crystal & space group & system & theory & remark & result \\
\hline
TeSe$_2$ & R-3m, No. 166 & electrons & r²SCAN with spin–orbit coupling & The undoped crystal's own electrons and holes change the coefficient by 10 μV/K or more up to 10¹⁸ per cm³ at 300 K, up to 10¹⁹ at 600 K and up to 10²⁰ at 900 K, and the second set's often at heavier doping and lower temperature too. Those values hang on the gap, and on giving electrons and holes the same relaxation time. r2SCAN usually makes a gap too narrow. HSE06 gives these bands a gap of 0.32 eV & S at carrier concentration 1e+18 cm⁻³ and T = 300 K -217 uV/K; S at carrier concentration 1e+19 cm⁻³ and T = 300 K -114 uV/K; S at carrier concentration 1e+20 cm⁻³ and T = 300 K -40 uV/K \\
Mg$_3$MoN$_4$ & C2/m, No. 12 & holes & HSE06 with spin–orbit coupling & - & S at carrier concentration 1e+18 cm⁻³ and T = 300 K 493 uV/K; S at carrier concentration 1e+19 cm⁻³ and T = 300 K 298 uV/K; S at carrier concentration 1e+20 cm⁻³ and T = 300 K 124 uV/K; S at carrier concentration 1e+21 cm⁻³ and T = 300 K 34 uV/K \\
MgCd3Te4 & P-43m & holes & HSE06 with spin–orbit coupling & - & S at carrier concentration 1e+18 cm⁻³ and T = 300 K 486 uV/K; S at carrier concentration 1e+19 cm⁻³ and T = 300 K 290 uV/K; S at carrier concentration 1e+20 cm⁻³ and T = 300 K 119 uV/K; S at carrier concentration 1e+21 cm⁻³ and T = 300 K 34 uV/K \\